[transition-state theory on rev-vdW-DF2//r²SCAN+rVV10] OH-terminated amorphous HfO2 (6.7 OH nm⁻²), reaction O-[C3H9Si]* + HfCp(OMe)3 → O-Hf(C5H5)(OMe)2* + [C3H9Si]OMe (HfCp(OMe)3 = (cyclopentadienyl)trimethoxohafnium) at a full inhibitor layer of (dimethylamino)trimethylsilane (bound by SiMe3(NMe2) + H* → SiC3H9* + C2H7N; 2.5 per nm²), less one molecule per cell,, 1.19 nm² surface unit cell, gas-phase pressure of 10 Pa (remark: not checked against measurements; from a constrained structure, not a true saddle; one patch of a glass that a learned potential made; with estimated vibrations): log10 of the net rate per site in s⁻¹, ignoring competing reactions (150 °C) = -7.9, log10 of the net rate per site in s⁻¹, ignoring competing reactions (250 °C) = -7.6, log10 of the net rate per site in s⁻¹, ignoring competing reactions (350 °C) = -7.4
[r²SCAN+rVV10] bare TiN(100) slab, reaction MoCl5 → MoCl4* + Cl* at a full inhibitor layer of methanesulfonic acid (bound by MeSO3H → CH3SO3* + ½ H2; 5.6 per nm²), less one molecule per cell,, 1.78 nm² surface unit cell (remark: not checked against measurements; from a constrained structure, not a true saddle): transition-state energy (relative to the separated reactants) = -1.21 eV, shift of the transition-state energy by the inhibitor (inhibited less uninhibited surface, each at its best site) = 4.42 eV